Simulation summary

Within r²SCAN + SOC, B1 Br4 Cs1 (space group Cmcm) is found to have a spin-orbit-induced spin splitting in the valence band of 0.00 meV, a spin-splitting coefficient αVB of 0.00 eV Å, a spin-orbit-induced spin splitting in the conduction band of 0.00 meV and a spin-splitting coefficient α for conduction electrons of 0.00 eV Å.
Within r²SCAN + SOC, C₁₂H₁₇AlK₄O₁₈ (space group P1̄) is found to have a spin-orbit-induced spin splitting in the valence band of 0.00 meV, a spin-splitting coefficient αVB of 0.00 eV Å, a spin-orbit-induced spin splitting in the conduction band of 0.00 meV and a spin-splitting coefficient α for conduction electrons of 0.00 eV Å.
Within r²SCAN + SOC, SnSi2As4 (space group P-42m) is found to have a spin-orbit-induced spin splitting in the valence band of 2 meV and a spin-orbit-induced spin splitting in the conduction band of 0.00 meV.
C₁₂H₁₃N₃ (space group P1̄) was studied in r²SCAN + SOC, where its spin-orbit-induced spin splitting in the valence band equals 0.00 meV, its spin-splitting coefficient αVB equals 0.00 eV Å, its spin-orbit-induced spin splitting in the conduction band equals 0.00 meV and its spin-splitting coefficient α for conduction electrons equals 0.00 eV Å.
Within r²SCAN + SOC, Cd1 F4 Zn1 (space group I4₁/a) is found to have a spin-orbit-induced spin splitting in the valence band of 0.00 meV, a spin-splitting coefficient αVB of 0.00 eV Å, a spin-orbit-induced spin splitting in the conduction band of 0.00 meV and a spin-splitting coefficient α for conduction electrons of 0.00 eV Å.
Within r²SCAN + SOC, C14H11NO2 (space group P-1) is found to have a spin-orbit-induced spin splitting in the valence band of 0.00 meV, a spin-splitting coefficient αVB of 0.00 eV Å, a spin-orbit-induced spin splitting in the conduction band of 0.00 meV and a spin-splitting coefficient α for conduction electrons of 0.00 eV Å.
Au1 Cs1 Se3 Sn1 (space group C2/m) was studied in r²SCAN + SOC, where its spin-orbit-induced spin splitting in the valence band equals 0.00 meV, its spin-splitting coefficient αVB equals 0.00 eV Å, its spin-orbit-induced spin splitting in the conduction band equals 0.00 meV and its spin-splitting coefficient α for conduction electrons equals 0.00 eV Å.
Within r²SCAN + SOC, CsHg2Br (space group P21/m) is found to have a spin-orbit-induced spin splitting in the valence band of 0.00 meV, a spin-splitting coefficient αVB of 0.00 eV Å, a spin-orbit-induced spin splitting in the conduction band of 0.00 meV and a spin-splitting coefficient α for conduction electrons of 0.00 eV Å.